Crystal	Space group	System	Functional	Remark	Specific surface energy [J m-2]	lab value
(101)-oriented Th₂Ga surface	I4/mcm	d_slab = 9.1 Å	r²SCAN+D4	-	1.40	-
(001)-oriented SnS₂ surface	Fd3̄m	d_slab = 7.9 Å	PET-MAD-S 1.6 (machine-learned potential)	-	0.41	-
(100)-oriented YSc₄N₅ surface	C2/m	d_slab = 9.4 Å	PET-OMat-S (machine-learned potential)	-	2.66	-
(112̄0)-oriented beta-NaS surface	-	d_slab = 4.5 Å	DFT-PBE	-	0.33	-
(110)-oriented Fe₂CoCu surface	Pmmm	d_slab = 8.0 Å	RPBE	doubtful: it includes the strain energy of another functional's geometry	1.67	-
(110)-oriented NbRu₂Al surface	P4/mmm	d_slab = 8.7 Å	CHGNet 0.3.0 (machine-learned potential)	-	1.20	-
(110)-oriented zinc-blende GaN surface	-	d_slab = 6.4 Å	DFT-PBE	-	1.67	-
(110)-oriented Hf₅C₂N₃ surface	I4/mmm	d_slab = 4.5 Å	PET-MAD-S 1.6 (machine-learned potential)	-	1.78	-
(110)-oriented AlB₂P₃ surface	Cmc2₁	d_slab = 15.5 Å	DFT (LDA)	doubtful: it includes the strain energy of another functional's geometry	1.36	-
(100)-oriented Ni₃Fe surface	Pmmn	d_slab = 8.0 Å	DFT-r2SCAN	doubtful: it includes the strain energy of another functional's geometry	2.17	-
(101̄0)-oriented kagome FeGe surface	-	d_slab = 5.7 Å	DFT-PBE	-	1.48	-
(0001)-oriented Cu₃Sn surface	P6₃/mmc	d_slab = 6.4 Å	BLYP	-	0.77	-
(001)-oriented C11b NbSi₂ surface	-	d_slab = 16.3 Å	DFT (LDA)	-	1.96	-
In2AlAs2Sb	Imm2	(100) surface, 4.4 Å film	RPBE	doubtful: it includes the strain energy of another functional's geometry	0.28	-
(100)-oriented orthorhombic LaLuO₃ surface	-	d_slab = 6.0 Å	PBE+D3(BJ)	doubtful: it includes the strain energy of another functional's geometry	1.33	-
RuPdSi2	P21	(001) surface, 14.2 Å film	DFT-PBE	doubtful: it includes the strain energy of another functional's geometry	1.70	-
sinoite (Si₂N₂O)	-	(010)-oriented surface, d_slab = 8.3 Å	DFT-PBEsol	doubtful: it includes the strain energy of another functional's geometry	2.14	-
(100)-oriented Ru₂CuAl surface	Pmn2₁	d_slab = 8.6 Å	DFT-PBE	doubtful: it includes the strain energy of another functional's geometry	1.59	-
(111)-oriented Cu3Au-type MnZn₃ surface	-	d_slab = 4.4 Å	PET-OMat-S (machine-learned potential)	not the ground state	0.93	-
MoAs2	C2/m	(100) surface, 7.9 Å film	MACE-MPA-0 (machine-learned potential)	-	1.37	-
(010)-oriented TiIrSi₂ surface	Pmc2₁	d_slab = 4.6 Å	DFT-r2SCAN	-	1.51	-
(100)-oriented BiSi₂NbO₈ surface	I4̄m2	d_slab = 3.4 Å	DFT-r2SCAN	-	0.80	-
(010)-oriented SiO₂ surface	Cc	d_slab = 8.8 Å	DFT-PBE	-	1.72	SiO2 (amorphous): mean surface energy = 0.26 J/m² (siloxane (Si-O-Si) surface)
(001)-oriented rock-salt YN surface	Fm3̄m	d_slab = 17.2 Å	PET-MAD-S 1.6 (machine-learned potential)	-	1.16	-